DFT results

With r2SCAN meta-GGA, we obtain for LaCrSe3 (space group R-3) a formation energy from the elements of -1.5 eV per atom.
With r2SCAN meta-GGA, we obtain for trigonal Ge₃Si₂C (space group P3m1, No. 156) (P = 6 GPa) an a-axis length of 3.616 Å, a c-axis lattice parameter of 18.22 Å, a calculated density of 4.604 g/cm³, a ⟨dNN⟩ of 2.154 Å, a minimum first-shell distance around Si of 1.898 Å and a distance from silicon to the furthest atom in its first coordination sphere of 2.369 Å.
With rev-vdW-DF2, we obtain for PtS2Cl6 (space group P-1) (at 2 GPa) a me* of 0.63 m_e.
Calculations on Sc2As2Se3Te3 (space group Pm) (at 4 GPa) with GW (G₀W₀@HSE06) yield a calculated direct gap Eg,dir of 0.636 eV.
Calculations on orthorhombic Zn₂PN₃ (space group Cmce, No. 64) with r2SCAN meta-GGA yield an energy at which optical absorption first reaches 10 per micrometre of 3.911 eV, a reflectance (589 nm) of 18.58 %, a 589 nm refractive index of 2.515, an imaginary part of the refractive index at 589 nm of 0.000, a 193 nm refractive index of 2.660 and an imaginary part of the refractive index at 193 nm of 1.203.
With DFT (PBEsol), we obtain for orthorhombic NbPt₆Zn (space group Amm2, No. 38) a formation energy from the elements of -0.6 eV per atom.
With DFT (PBEsol), we obtain for tetragonal Ca₂ZrPt₇P₃ (space group I4̄m2, No. 119) a N(E) within ~0.4 eV of EF of 0.348 states/eV per atom.
With PET-OMat-S (machine-learned potential), we obtain for hexagonal HfMoN₂ (space group P6̄m2, No. 187) (P = 4 GPa) an atomic volume of 11 Å³ per atom.